[PET-OMat-S (machine-learned potential)] CoCu (Pm-3m), at 10 GPa: ΔH relative to P-3m1 = 213.3 meV atom⁻¹